Calculations on PdAg3 [P-6m2] with GGA-PBE yield a density of states within about 0.2 eV of the Fermi level of 0.355 states/eV per atom and a mean Fermi velocity of 8.730 10⁵ m/s.
Calculations on substitutional fluorine on the oxygen site (FO) in cuprous oxide [P4_2/nnm] ((001)-oriented, in-plane biaxial strain of +0.8%, 1 of 8 sites doped) with GGA-PBEsol yield a substitution energy of 1.5 eV.